First-principles data

Within PBEsol+D3, orthorhombic magnesium germanium nitride [No. 33] (-1.5% biaxial strain in the (001) plane) is found to have a mean atomic volume of 11.6 Å³/atom.